Calculated properties

reaction H2* → 2 H* on Ru(10-15) precovered with 1.2 cymene per nm², 1.69 nm² cell, cymene: p-cymene; harmonic transition-state theory on r2SCAN+rVV10//rev-vdW-DF2 (remark: the same calculation in rev-vdW-DF2 missed its lab check on clean surfaces' barriers; an adsorbed state may be short-lived; it may split as it lands); log10 kf(200 °C) in s⁻¹ 13.0; log10 kf(300 °C) in s⁻¹ 13.1; log10 kf(400 °C) in s⁻¹ 13.1
reaction Rh(EtCp)(chd)* → Rh(cyclo[C(CHCH3)CHCHCHCH])(chd)* + H* on Rh(211) precovered with 11.2 H per nm², 1.78 nm² cell, chd: 1,3-cyclohexadiene; harmonic transition-state theory on optB88-vdW//rev-vdW-DF2 (remark: the same calculation in rev-vdW-DF2 missed its lab check on clean surfaces' barriers; may be too fast, as any rise to the separated fragments isn't counted); log10 kf(200 °C) in s⁻¹ 7.2; log10 kf(300 °C) in s⁻¹ 8.2; log10 kf(400 °C) in s⁻¹ 8.8; log10 γ (reaction probability per gas-phase collision with the surface, no blocking by the layer, 300 °C) 0.0